Computed values

AgMo6Te6 (C2/m), r2SCAN structure, axes b < c < a by r2SCAN+SOC (remark: without dispersion, so weakly bound layers or chains may lie too far apart) → vF (Fermi-surface average) 2.35 ×10⁵ m/s
Hf0.5Zr0.5O2:Nb,N (P21/c monoclinic) with 12.5% cation-site Nb and 6.25% anion-site N, cell and ions relaxed to zero stress, single Hf14Zr14Nb4O60N4 SQS cell by r2SCAN (remark: not checked against measurements) → ⟨ε∞⟩ 5.15
monoclinic hafnium dioxide (#14), Mo_Hf, charge 0, spin 1, about C1 symmetry, nucleus: Hf with 7 O at 2.04 to 2.25 Å, 3.41 Å from the atom with the most spin by PBEsol on HSE06 geometries → atomic spin population (Voronoi partitioning) 0.008 electrons
non-crystalline In–Ga–Zn oxide with [In]:[Ga]:[Zn] = 1:4:1, Ga atom (neighbours O at 1.81, 1.85, 1.87 and 1.90 Å; nearest metal Ga at 3.19 Å; 6.79 Å from the defect) at an O vacancy holding one H (charge 0; as H on metal; the missing O was bonded to 1 In, 2 Ga and 1 Zn; nearest metals Ga at 1.8 Å, Zn at 2.1 Å, In at 2.3 Å, Ga at 2.5 Å and Ga at 3.5 Å) by HSE06 on r2SCAN geometries (remark: a learned potential made the glass; it may ionize in a larger cell; this form is never the stable one in HSE06) → local s spin magnetization inside the PAW sphere 0.010 electrons, spin-up minus spin-down p occupancy of the atom's PAW sphere 0.006 electrons, nd↑ − nd↓ in the atom's PAW sphere 0.001 electrons
beta-Si3N4 (P63/m), interstitial Pt, charge +1, spin 1/2, about Ci symmetry, nucleus: Si with 4 N at 1.73 to 1.78 Å, 3.45 Å from the atom with the most spin, mean of 4 alike by DD-PBE0 on HSE06 geometries (remark: the isotropic part lacks core polarization) → ²⁹Si isotropic hf coupling (Axx + Ayy + Azz)/3 2.49 MHz, A_dip(²⁹Si) (A∥ = A_iso + 2A_dip) 0.30 MHz
P42/nmc tetragonal Hf0.5Zr0.5O2, Mg on 6.25% of cation sites, compensating O vacancies on 3.12% of O sites, 0% biaxial strain relative to the polar phase's (001) plane, lowest-energy orientation for this phase, one Hf15Zr15Mg2O62 SQS cell by r2SCAN+rVV10 (remark: the tetragonal cell is distorted, and is tetragonal only on average) → cell volume per cation 33.31 Å3, σin-plane, mean (+ tensile, − compressive) 1.5 GPa
hydroxylated ZrO2(-111) in the monoclinic phase, with 4.5 bridging OH/nm², reaction HfCp2Me2 → Hf(C5H5)2Me* + Me* (HfCp2Me2 = bis(cyclopentadienyl)dimethylhafnium), 1.33 nm² of surface per supercell by r2SCAN+rVV10 (remark: this method missed its lab check on barriers; a lower path may exist) → ΔE‡ relative to the separated reactants -0.50 eV
hydroxylated α-cristobalite SiO2(101) (single silanols, 4.9 OH/nm²), C atom (in C4H13MoN2; bonded to 3 H and N; 2.5 Å above the adsorbate-free surface's top heavy atom; one of 2 alike) of the adsorbed product of the step O-Mo(NMe2)3* → O-MoH(NMe2)2* + MeN=CH2 (earlier: Mo(NMe2)4 binds at O-H and loses NMe2 as HNMe2), coverage = 0.61/nm2 by HSE06 ΔSCF on r2SCAN+rVV10 geometries (remark: its lab check passed, but had no case like this; not fully relaxed in its magnetic state; the product may have lower forms) → C 1s core-level binding energy (CLBE, from the surface's pre-adsorption vacuum level, aligned to one measured peak) 291.54 eV
amorphous InGaZnO4 of low density (5.24 g/cm³), O atom (bonded to 2 Ga and 1 Zn; 3.98 Å from the defect) at an O vacancy (charge 0; the missing O was bonded to 1 In, 1 Ga and 2 Zn; nearest metals Ga at 1.5 Å, In at 1.9 Å, Zn at 2.4 Å, Zn at 2.5 Å and Zn at 3.6 Å) by r2SCAN (remark: not checked against measurements; a learned potential made the glass; with the core hole its sign may differ) → initial-state O 1s core-level binding energy shift relative to the O average in the defect-free film 0.03 eV, change in the atom's initial-state O 1s binding energy on introducing the defect -0.03 eV
TiSi2 (Cmcm), jump of one host Ti atom into a neighboring Ti vacancy, 3.31 Å jump with fractional vector 0, -0.21, 0.5 by LAK + a wind-force scattering model (remark: the same calculation in r2SCAN missed its lab check; its sign is often wrong in transition metals) → wind effective valence times resistivity, K, with the current parallel to the atomic jump (negative sign for a wind force along the electron flow) 294 μΩ·cm
the gas-phase dissociative electron attachment e⁻ + BiCl3 → BiCl2 + Cl⁻ by r2SCAN-D4//ωB97X-D3(BJ) (remark: not checked against measurements) → thermochemical onset at 0 K -0.44 eV
gas-phase reaction Si(CH3)3(N(CH3)2) + Si(OH)2(OSiH3)2 → Si(CH3)3(OSi(OH)(OSiH3)2) + HN(CH3)2, second reactant: a molecular model of a geminal silanol; surface modeled: silica by ωB97X-D3(BJ) → entropy of activation at 298 K with respect to the free reactants (singlet channel, 1 bar standard state) -232.3 J/(mol K), ΔZPE‡ (singlet, relative to separated reactants) 15.4 kJ mol⁻¹
clean Ru(0001), HfI4 adsorbed on a full inhibitor layer of acetylacetone (enol) (bound by Hacac → C5H7O2* + ½ H2; 2.5 per nm²), 1.57 nm² of surface per supercell by r2SCAN+rVV10 (remark: not checked against measurements) → ΔE_ads for the molecularly adsorbed state (negative = stable) -0.76 eV
gas-phase reaction Al(C2H5)2(EtCp) → AlH(C2H5)(EtCp) + C2H4 by transition-state theory on r2SCAN-D4//PBE0-D3(BJ) with Lindemann falloff (remark: the same calculation in ωB97M-V missed its lab check on main-group rates) → lg(k/s⁻¹) at 300 °C in 100 Pa of N2 -0.2
(111) surface of iridium with 25% of its fcc hollows occupied by oxygen in a 2×2 superstructure, Si atom (in H4NSi3; bonded to 2 H and N, and to 2 Ir of the surface) of reacted trisilylamine (split into H4NSi3 (on Ir and O) and 5 × H (on Ir)), coverage = 0.98/nm2 by RPBE ΔSCF on r2SCAN+rVV10 geometries (remark: its lab check passed, but had no case like this; other products may be lower) → Si 2p3/2 core-electron binding energy (CEBE) from EF on a scale anchored to one measured line 100.05 eV
amorphous indium zinc oxide with an atomic In:Zn ratio of 5:1, O atom (bonded to 3 In and 1 Zn at 2.03 to 2.21 Å), defect-free quenched configuration #1 by LAK on r2SCAN geometries (remark: such values missed their lab check; a learned potential made the glass; the sign means little, as η is near 1) → C_Q (e²qQ/h) of ¹⁷O 1.97 MHz